Formula & System & Method & Remark & Result \\
\hline
amorphous InGaZnO4 of low density (5.53 g/cm³) & H atom (neighbours Ga at 1.61 Å (which has 4 O), Zn at 1.71 Å (4 O); nearest O at 2.35 and 2.68 Å) at interstitial H (charge -1; as H on metal; nearest metals Ga at 1.6 Å, Zn at 1.7 Å, Ga at 3.1 Å, Ga at 3.1 Å and Ga at 3.1 Å) & DFT-r2SCAN & such values missed their lab check, which had only other elements; a learned potential made the glass; usually not the lowest form at this charge & electric quadrupole coupling constant C_Q of the ²H nucleus 0.084 MHz; asymmetry parameter η of the electric field gradient tensor 0.27 \\
Si-terminated (021) surface of C49-TiSi2 containing one B-on-Ti point defect at a depth of 1.3 Å & axes a < c < b, B relaxes off the site & rev-vdW-DF2 & the real surface would probably be partly covered by its own adatoms; a host atom moved far off its site; metastable, as a structure with a displaced host atom lies lower & height of the boron atom over the uppermost atoms of the pristine surface -0.19 Å; B off-centering distance 1.50 Å; shortest d(B–Si) 1.97 Å; shortest d(B–Ti) 2.38 Å; Bader charge on B -1.44 e; maximum displacement of the host atoms 1.43 Å \\
perovskite LaInO3 & stress-free, space group Pnma & r2SCAN+rVV10 & not checked against measurements & VBM O fraction 0.83; VBM In fraction 0.16; In weight at the conduction band minimum (CBM) 0.58; O weight at the conduction band minimum (CBM) 0.37; La weight at the conduction band minimum (CBM) 0.05 \\
Si0.5Ge0.5(100)-(2×1), with one H on each dimer atom & etch step (*Si)2(*SiH)GeH + H2O2(g) → (*Si)(*SiH)GeH(OH) + *Si(OH) (H2O2 breaking the Ge-Si back bond), at a site where one Ge atom starts bonded to H at 1.54, Si at 2.40, Si at 2.41, Si at 2.44 Å, 1.22 nm² cell & ωB97M-V//r2SCAN+rVV10 & not checked against measurements; one random arrangement of the alloy & reactant adsorption energy before reaction (negative means binding) -0.31 eV; reaction energy relative to the separated reactants -3.56 eV \\
gas-phase dissociative electron attachment e⁻ + Ni(MeCp)H → Ni(MeCp)⁻ + H & - & PBE0-D3(BJ)//ωB97X-D3(BJ) & not checked against measurements; a ground state's spin is unsure & 0 K thermochemical threshold energy 2.12 eV \\
elementary step CH3C(O)O* + * → CH2C(O)O* + H* on Cu(111) & - & r2SCAN+rVV10//rev-vdW-DF2 & the same calculation in rev-vdW-DF2 missed its lab check & Ea from the adsorbed reactant 1.76 eV \\
amorphous Al2O3 with 7.2 OH groups/nm² & surface O atom (bonded to 2 Al; accepting an H bond from N; 2.4 Å below the adsorbate-free surface's top heavy atom) beside reacted Mo(NMe2)4 (turned into C8H25MoN4 (with H from the slab, on O)), adsorbate coverage of 0.90 per nm² & PBEsol ΔSCF on r2SCAN+rVV10 geometries & its lab check passed, but had no case like this; one small patch, and a learned potential made the glass; the surface is metastable, as it has a lower form; other products may be lower & binding energy Eb of the oxygen 1s level with respect to the vacuum level of the surface without adsorbates (calibrated to one measured line) 535.39 eV; ΔEB(O 1s) relative to the substrate line -0.65 eV \\
layered hexagonal (held flat) Zn0.67Mg0.33O with Ge on 2.08% of the cation sites and compensating vacancies on 2.08% of the cation sites & stress-free, one quasi-random Zn30Mg16GeO48 cell & r2SCAN+rVV10 & not checked against measurements & energy relative to the wurtzite phase 22.1 meV per formula unit \\
gas-phase dissociation SiH2(OEt)2 → SiH2(OEt) + OEt & - & ωB97M-V//ωB97X-D3(BJ) & not checked against measurements; a structure keeps a stray imaginary mode & ΔE_diss(0 K) 5.01 eV \\
otherwise H-covered 4H-SiC(000-1) & reaction H2(g) + Cl* → H* + HCl(g) (exchange with a surface group; the two bonds swap partners) at a surface C atom, a neighbouring C bears H, 0.98 nm² cell & HSE06-D3(BJ)//r2SCAN+rVV10 with a ωB97M-V cluster correction & not checked against measurements & reactant adsorption energy (negative if bound) -0.07 eV; energy change on going from the separated reactants to the separated products -0.68 eV; energy change from separated reactants to products still adsorbed on the surface -0.86 eV; desorption energy of the volatile product 0.17 eV \\
three-layer MoSe2/WSe2/WSe2 vdW heterostack with MoSe2 at the bottom and stacking order AbA-BaB-AbA & stacking listed bottom to top, anions in uppercase, layers strained to a common in-plane lattice constant & optB86b-vdW & not checked against measurements & VBM energy with the top-side vacuum level set to zero -5.119 eV; CB edge position vs. top vacuum level -4.039 eV \\
amorphous phase of In-Ga-Zn-O with 1:1:2 cation stoichiometry & O atom (neighbours Zn at 2.00 Å (which has 4 O), In at 2.17 Å (5 O), In at 2.27 Å (5 O), In at 2.28 Å (5 O); 2.82 Å from the defect) at an O vacancy (charge +2; the missing O was bonded to 1 In, 1 Ga and 2 Zn; nearest metals Zn at 1.8 Å, In at 2.3 Å, Zn at 2.5 Å, Zn at 3.0 Å and Ga at 3.1 Å), broadening of 1 eV, energy axis shifted so the ZnO peak matches experiment & r2SCAN with a full core hole & not checked against measurements; a learned potential made the glass; includes a lasting rearrangement of the glass & oxygen K-edge photoabsorption cross section at peak 1 of 2 0.93 Mb; peak absorption cross section at the oxygen K edge (2nd peak out of 2) 0.74 Mb \\